Calculated properties

[PBE+rVV10L] Nb3Sn (Pm-3m) (remark: doubtful: the k-mesh, or the interpolation on it, may be too coarse): DOS within ~0.2 eV of E_F = 0.995 states/eV per atom
[PBE] rock-salt InN(110) slab (Fm-3m, #225), 10.0-Å-thick slab: DOS within ~0.2 eV of E_F = 0.154 states/eV per atom
[r²SCAN] V3GeN(110) slab (Cmcm, #63), 11.5-Å-thick slab: DOS within ~0.2 eV of E_F = 0.741 states/eV per atom
[PBEsol] BaNi2As2 (C2/m): DOS within ~0.2 eV of E_F = 0.731 states/eV per atom